{"compound": "amorphous In-Ga-Zn oxide (In:Ga:Zn = 3:2:1)", "system": "Ga atom (bonded to 4 O; 2.51 Å from the defect) at an O vacancy (charge +2; the missing O was bonded to 1 In, 1 Ga and 1 Zn; nearest metals In at 2.2 Å, Ga at 2.5 Å, Zn at 2.7 Å, Zn at 2.7 Å and In at 3.5 Å)", "method": "r2SCAN", "remark": "such values missed their lab check; a learned potential made the glass", "⁷¹Ga C_Q [MHz]": 27.4, "asymmetry parameter η of the electric field gradient tensor": 0.23}
{"compound": "hafnon (hafnium silicate)", "system": "Ti–Y defect pair (Ti(Hf)–Y(Hf)), charge 0, spin 1/2, about C1 symmetry, nucleus: O with 1 Si at 1.62 Å and 2 Hf at 2.20 to 2.26 Å, 4.53 Å from the atom with the most spin", "method": "HSE06", "isotropic ¹⁷O hyperfine constant A_iso [MHz]": -2.10, "¹⁷O anisotropic HFCC A_aniso (A∥ = A_iso + 2A_aniso) [MHz]": -4.53, "¹⁷O CQ [MHz]": 3.66, "ηQ": 0.85, "net unpaired spin inside the atomic Voronoi polyhedron [electrons]": 0.024, "p-projected spin magnetization within the atom's PAW sphere [electrons]": 0.022}
{"compound": "tetragonal ruthenium dioxide", "space_group": "P42/mnm", "system": "rutile-type structure, in tension along [100], other stresses relaxed", "method": "r2SCAN", "remark": "run without spin, though a magnetic state lies lower at the highest stress; past the first instability in r2SCAN", "ρv² of the slowest elastic wave at 17.5% elongation [GPa]": 61.4, "ρv² of the slowest elastic wave at 20% elongation [GPa]": 55.7, "ρv² of the slowest elastic wave at 22.5% elongation [GPa]": 51.0, "ρv² of the slowest elastic wave at 25% elongation [GPa]": 38.3}
{"compound": "clean (100)-oriented TiN surface", "system": "surface Ti atom (bonded to 5 N, and to Cl of the adsorbate; 0.1 Å below the adsorbate-free surface's top heavy atom) beside the adsorbed product of the step AlMe2Cl → AlMeCl* + Me*, coverage 0.86 per nm²", "method": "r²SCAN on r²SCAN+rVV10 geometries", "remark": "the program warned about the relaxation's electronic state; the product may have lower forms", "net Bader charge of the titanium atom in the ground state [e]": 1.85, "q_Bader(Ti) with the core hole (hole charge included) [e]": 1.47}
{"compound": "gas-phase dissociative electron attachment e⁻ + TeH(NEt2) → TeH⁻ + NEt2", "method": "B2GP-PLYP-D3(BJ)//ωB97X-D3(BJ)", "remark": "not checked against measurements", "thermodynamic threshold energy at 0 K [eV]": -0.29}
{"compound": "amorphous indium-zinc oxide (1:5 In:Zn)", "system": "O atom (of a hydroxyl; neighbours Zn at 2.03 Å (which has 4 O), In at 2.24 Å (6 O), In at 2.26 Å (5 O); H at 1.011 Å; 1.01 Å from the defect) at interstitial H (charge +1; as a hydroxyl; nearest metals Zn at 2.3 Å, Zn at 2.4 Å, In at 2.5 Å, In at 2.7 Å and Zn at 2.9 Å), 1 eV broadening, energy scale calibrated to ZnO's measured peak", "method": "r²SCAN with half a core hole", "remark": "not checked against measurements; a learned potential made the glass", "O K-edge absorption cross section at the 1st of 2 peaks [Mb]": 0.63, "O K-edge absorption cross section at the 2nd of 2 peaks [Mb]": 1.57}
{"compound": "V_O near the HfO2/Si(001) interface", "system": "2.7 Å into the amorphous HfO2 from interface 1, the upper (001) face of Si against HfO2, total charge +2, reaction: H in the O vacancy + H on a nearby anion → the vacancy + H2", "method": "HISS", "remark": "one path at one site in one model; the vacancy has moved by the end; not checked against measurements", "back-reaction barrier, Eb,rev [eV]": 1.71, "reaction energy ΔEr (EFS − EIS) [eV]": -0.63}
{"compound": "gas-phase dissociative ionization e⁻ + AsMe2(NEtMe) → AsMe2⁺ + NEtMe + 2 e⁻", "method": "ωB97M-V//ωB97X-D3(BJ)", "remark": "not checked against measurements", "thermodynamic threshold energy at 0 K [eV]": 10.14}
{"compound": "the aqueous cleavage of the Si-O bond of Si(CH3)2-O in the ring Si(CH3)2O(SiH2O) (a cluster model of a low-k organosilicate) by H3PO4", "system": "3 further explicit waters, etchant at 1 mol/L, associative path", "method": "ωB97M-V/SMD//B3LYP-D4", "remark": "this method missed its lab check", "gas-phase electronic component of the free-energy barrier at 25 °C [kJ mol⁻¹]": -80.1, "continuum solvation term of the activation Gibbs energy ΔG‡ at 25 °C [kJ mol⁻¹]": 70.1, "zero-point correction to the Gibbs free energy barrier at 25 °C [kJ mol⁻¹]": 6.5, "thermal enthalpy term in the activation free energy at 25 °C [kJ mol⁻¹]": -1.2, "entropy correction (-TΔS) to the Gibbs activation energy at 25 °C [kJ mol⁻¹]": 58.0}
{"compound": "indium phosphide", "space_group": "F-43m", "system": "ordered alloy with C on 1 of 8 In sites, neutral In7CP8 cell of symmetry R3m, in tension along [111], other stresses relaxed", "method": "r2SCAN", "remark": "the cell distorts with no load, and only one orientation of that was followed", "magnetic moment per 16-atom cell at 12.5% tensile strain [μ_B]": 0.85, "magnetic moment per 16-atom cell at 15% tensile strain [μ_B]": 0.83, "magnetic moment per 16-atom cell at 16.7% tensile strain [μ_B]": 0.75, "magnetic moment per 16-atom cell at 17.5% tensile strain [μ_B]": 0.65, "magnetic moment per 16-atom cell at 18.1% tensile strain [μ_B]": 0.62}
{"compound": "reaction Cu(P(CH3)3)(acac)(g) + 7/2 O3(g) → Cu(s) + CH3C(O)CHCO(g) + P(CH3)3(g) + CO2(g) + 7/2 O2(g) + 3/2 H2O(g)", "system": "acac: acetylacetonate", "method": "r²SCAN+rVV10//rev-vdW-DF2", "remark": "this method missed its lab check, putting depositions too far uphill", "electronic contribution to the reaction energy [eV]": -11.99, "ΔG at 200 °C with each gas at 1 bar [eV]": -14.57, "ΔG at 300 °C with each gas at 1 bar [eV]": -15.09, "ΔG at 400 °C with each gas at 1 bar [eV]": -15.60}
{"compound": "hydroxylated anatase TiO2(001) at a terminal OH coverage of 4.7 nm⁻²", "system": "Ti atom (in C3H9O3Ti; bonded to 3 O, and to 2 O of the surface) of the adsorbed product of the step O-H* + Ti(OMe)4 → O-Ti(OMe)3* + MeOH, coverage 0.78 per nm²", "method": "r²SCAN+rVV10", "remark": "the real surface's full reconstruction is left out; the product may have lower forms", "length of the shortest titanium–oxygen bond [Å]": 1.79, "maximum Ti–O bond length [Å]": 1.95, "length of the shortest bond from titanium to surface oxygen [Å]": 1.88, "maximum bond length r_max(Ti–O_surf) [Å]": 2.00, "vertical distance above the highest heavy atom of the adsorbate-free surface [Å]": 0.8}